Calculated properties

Formula & Symmetry & Case & Theory & Remark & Specific surface energy [J/m2] \\
\hline
hexagonal Ag5 Pt1(10-10) surface & P-62m & slab thickness = 17.0 Å & DFT (LDA) & doubtful: it includes the strain energy of another functional's geometry & 1.48 \\